a mean-field microkinetic model on r²SCAN+rVV10//rev-vdW-DF2 (worse than guessing on published processes) gives thermal ALD of Rh on Rh(111) from RhH(PF3)4, then O3 (doses: 10 Pa for 2 s then 100 Pa for 10 s, with 5 s purges) (remark: this model missed its lab check; the slab's lower magnetic state isn't used; unlimited, CVD-like growth from an endless supply of gas) a net Rh loading per cycle at T = 100 °C of 11 atoms/nm².